Computed values

ZrSe2 on MoSe2
functional: r2SCAN+rVV10 with HSE06 band edges
conduction-band edge of ZrSe2 above that of MoSe2: -1.053 eV

NiSi on a Si(111) substrate, with S segregated at the interface
functional: r²SCAN
interface energy per unit area: 0.95 J m⁻²

4H-SiC with an a-Ga0.9In0.1O1.5 overlayer
functional: dielectric-dependent PBE0
remark: a learned potential made the glass
calculated band gap of the dielectric: 4.326 eV

Mg on ZnO(0001)
functional: r²SCAN
interface energy per unit area: -7.80 J m⁻²

ZrO2(210) (polar orthorhombic hafnia structure)–Hf(0001) interface
functional: r2SCAN+rVV10
remark: this method failed its lab check
interfacial work of separation: 2.16 J m⁻²
work of adhesion W_ad (at most 2γ_metal): 2.16 J m⁻²
contact angle (CA): 90 °

Pm-3m ScRh3(110) on F-43m BeTe(110)
functional: r2SCAN+rVV10
remark: this method failed a lab check: work of separation
interfacial work of separation: 2.35 J m⁻²

Sn(100) on Ta2O5(110) (B-type pentoxide structure)
functional: r2SCAN+rVV10
vertical distance across the interface: 2.36 angstrom

La5Si3 on CdS(10-10)
functional: r2SCAN with HSE06 band edges
remark: this method failed its lab check
Schottky barrier Φ_n: -0.15 eV
Schottky barrier Φ_p: 2.32 eV

CdS(100) [F-43m]/SnO(001) [P4/nmm]
functional: r2SCAN+rVV10
interfacial work of separation: 0.27 J m⁻²
shortest nearest-neighbour distance across the interface: 3.19 angstrom
interface dipole potential: 0.76 eV

Ga2AsP(100) [P-4m2] [zincblende (110)]/CuCl(110) [F-43m] interface
functional: r2SCAN+rVV10
remark: this method missed its lab check
valence-band edge of Ga2AsP above that of CuCl: -0.28 eV
conduction-band edge of Ga2AsP above that of CuCl: 0.22 eV

KCl(100) [Fm-3m]/Si(100) [Fd-3m] interface
functional: HSE
remark: this method missed its lab check
conduction-band edge of KCl above that of Si: 1.87 eV

HfSi2 on a Si(111) substrate, with Zr segregated at the interface
functional: r2SCAN with HSE06 band edges
remark: this method failed its lab check
Schottky barrier Φ_n: 0.47 eV
Schottky barrier Φ_p: 0.65 eV

Te(10-10) [P3121]/Bi2O3(010) [P21/c] interface
functional: r2SCAN+rVV10 with HSE06 band edges
valence-band edge of Te above that of Bi2O3: 1.61 eV

CaWO4(112) (scheelite type)–Pd(111) interface
functional: r2SCAN+rVV10
vertical distance across the interface: 1.61 angstrom

MgAu(100) [Pm-3m]/AgTcO4(001) [I41/a] interface
functional: r2SCAN+rVV10 with HSE06 band edges
remark: this method failed a lab check: a barrier's change between two metals on one substrate
Schottky barrier Φ_n: 0.20 eV
Schottky barrier Φ_p: 2.32 eV

TiS3(001) [P21/m]/Ca4Bi2O(001) [I4/mmm] interface
functional: r2SCAN+rVV10 with HSE06 band edges
valence-band edge of TiS3 above that of Ca4Bi2O: -1.34 eV
conduction-band edge of TiS3 above that of Ca4Bi2O: -1.17 eV

Ag2SiO3(010) [P212121]/BP(110) [F-43m] interface
functional: r2SCAN+rVV10 with HSE06 band edges
valence-band edge of Ag2SiO3 above that of BP: -1.01 eV
conduction-band edge of Ag2SiO3 above that of BP: -0.94 eV

BaNiF6(11-20) [R-3m]/InSe(0001) [P63/mmc]
functional: r2SCAN+rVV10
interfacial work of separation: 0.26 J m⁻²
shortest nearest-neighbour distance across the interface: 2.79 angstrom
interface dipole potential: 1.33 eV

TaIr3(100) [Pm-3m]/FeSi(100) [P213]
functional: r2SCAN+rVV10
shortest nearest-neighbour distance across the interface: 2.22 angstrom
interface dipole potential: 0.46 eV

Mg3NF3(100) [Pm-3m]/InSe(0001) [P63/mmc] interface
functional: r2SCAN+rVV10 with HSE06 band edges
valence-band edge of Mg3NF3 above that of InSe: -0.38 eV
conduction-band edge of Mg3NF3 above that of InSe: 3.98 eV

InGaAs2 with an a-Ti0.6Si0.4O2 overlayer
functional: dielectric-dependent PBE0
remark: a learned potential made the glass; this method failed its lab check
calculated band gap of the dielectric: 6.119 eV

Pb(111) on SiO2(0001) (quartz structure)
functional: r2SCAN+rVV10
remark: this method failed a lab check: a work of adhesion's change between two substrates
interfacial work of separation: 0.22 J m⁻²
work of adhesion W_ad (at most 2γ_metal): 0.22 J m⁻²
contact angle (CA): 121 °
measured: Pb on SiO2: work of adhesion = 0.218 J/m² (1198 K, liquid metal, in Ar, sessile drop)

Ta2Ni(101) [I4/mcm]/SrMg2N2(0001) [P-3m1]
functional: r2SCAN+rVV10
remark: this method failed a lab check: work of separation
interfacial work of separation: 2.56 J m⁻²

crystalline Ta3WC4–a-HfSiO4 interface
functional: r²SCAN
remark: a learned potential made the glass
vacuum WF of the gate electrode with the dielectric removed: 3.733 eV
W_sep (unrelaxed): 1.283 J m⁻²

4H-SiC with an a-Nd0.9La0.1O1.5 overlayer
functional: dielectric-dependent PBE0
remark: a learned potential made the glass; 4f levels left out
calculated band gap of the dielectric: 4.944 eV

Ir2Si on a Si(100) substrate, with Zn segregated at the interface
functional: r²SCAN
interface energy per unit area: -0.04 J m⁻²

InTe(111) [Fm-3m]/MoO3(100) [Pnma]
functional: r2SCAN+rVV10
remark: this method failed a lab check: work of separation
interfacial work of separation: 0.71 J m⁻²

Sb(0001) [R-3m]/InGaO3(0001) [P63/mmc]
functional: r2SCAN+rVV10
remark: this method failed a lab check: work of separation
interfacial work of separation: 0.33 J m⁻²

Sb(0001) on B-ended NbB2(0001) (aluminium diboride structure)
functional: r2SCAN+rVV10
interfacial work of separation: 0.92 J m⁻²
work of adhesion W_ad (at most 2γ_metal): 0.60 J m⁻²
contact angle (CA): 0 °
vertical distance across the interface: 2.31 angstrom

Sr3P2O8(0001) [R-3m]/AlF3(0001) [R-3c]
functional: r2SCAN+rVV10
interfacial work of separation: 0.29 J m⁻²
shortest nearest-neighbour distance across the interface: 2.58 angstrom
interface dipole potential: -0.35 eV

CaF2(110) [Fm-3m]/ZnSnP2(110) [I-42d] interface
functional: r2SCAN+rVV10 with HSE06 band edges
valence-band edge of CaF2 above that of ZnSnP2: -5.12 eV
conduction-band edge of CaF2 above that of ZnSnP2: 2.66 eV

ZnO(11-20) [P63mc]/BaCu2O2(100) [I41/amd]
functional: r2SCAN+rVV10
interfacial work of separation: 1.61 J m⁻²
shortest nearest-neighbour distance across the interface: 1.84 angstrom
interface dipole potential: 1.86 eV